formula, space group, system, theory, result
ZnGaNO, Pca21, +1.5% uniaxial strain along [100], r²SCAN, distance from gallium to the furthest atom in its first coordination sphere 1.938 Å; average transverse strain -0.445 %
Ga3In2P4As, "Cm, monoclinic", pressurized to 6 GPa, HSE06, distance from gallium to the furthest atom in its first coordination sphere 2.396 Å; relative volume change -6.544 %